1. unsupported (011) nanosheet comprising 8 cationic layers of m-Hf0.5Zr0.5O2 (P21/c), alternating planes of hafnium and zirconium, uptake of 3 H2O per 38 Å² cell on each face: r2SCAN+rVV10 (remark: not checked against measurements) surface stress along the cell's 5.11 Å edge (positive if tensile) 0.17 N/m, surface stress perpendicular to the cell's 5.11 Å edge (positive if tensile) -0.03 N/m, magnitude of the shear surface stress along the cell's 5.11 Å edge 0.27 N/m